r²SCAN+rVV10 shifted to the HSE06 gap predicts that K2IF (P4/nmm) has an absorption threshold for vertical transitions at α = 1 μm⁻¹ of 5.46 eV, a computed absorption threshold measured from the band-gap energy of 0.03 eV, an absorption threshold for vertical transitions at α = 10 μm⁻¹ of 5.92 eV, a direct-transition absorption coefficient α(589 nm) of 0.00 per μm and an ideal solar cell efficiency for a 0.5 μm thick absorber with direct absorption only of 0.0 %.
r²SCAN+rVV10 shifted to the HSE06 gap gives Cs3Mg2GeBr9 (P-3m1) an absorption threshold for vertical transitions at α = 1 μm⁻¹ of 3.93 eV, a computed absorption threshold measured from the band-gap energy of 0.70 eV, an absorption threshold for vertical transitions at α = 10 μm⁻¹ of 3.98 eV, a direct-transition absorption coefficient α(589 nm) of 0.00 per μm and an ideal solar cell efficiency for a 0.5 μm thick absorber with direct absorption only of 0.1 %.